Computed values

ScPd12Sn3 (P4/mmm) by r2SCAN -> Sc-site V_zz 0.21 ×10²¹ V/m², (V_xx − V_yy)/V_zz at the Sc site 0.00, magnitude of the Sc quadrupole coupling constant 1.11 MHz, frequency of the uppermost Sc NQR line 0.238 MHz
Y2NiIr4Ge3 (P-4m2) by r2SCAN -> bulk modulus B_0 179 GPa
CoNi2Sn4 (C2/m) by r2SCAN -> reflectivity for light of wavelength 450 nm 47 %, reflectivity for light of wavelength 550 nm 50 %, reflectivity for light of wavelength 633 nm 54 %, reflectivity for light of wavelength 650 nm 54 %
CoRh2Zn (P4/mmm) by r2SCAN -> stiffness coefficient c11 275 GPa, stiffness coefficient c12 176 GPa, stiffness coefficient c13 171 GPa, stiffness coefficient c33 274 GPa, stiffness coefficient c44 118 GPa, stiffness coefficient c66 126 GPa
Ta3Co4B7 (Cmcm) by r2SCAN -> net spin magnetisation including spin-orbit coupling 1.09 μB per formula unit
Hf3Ni2Si3 (Cmcm) by r2SCAN -> mean imaginary part of the interband dielectric function from 800 to 2500 nm 27
Li3Pa2USe6 (C2/m) by r2SCAN -> minimum lithium–selenium bond distance d_min 2.74 Å, minimum protactinium–selenium bond distance d_min 2.91 Å, minimum uranium–selenium bond distance d_min 2.91 Å
Tl3PO3S (P63) by r2SCAN+rVV10 -> ⟨q_Bader⟩(Tl) 0.67 e, ⟨q_Bader⟩(P) 3.43 e, ⟨q_Bader⟩(O) -1.50 e, ⟨q_Bader⟩(S) -0.95 e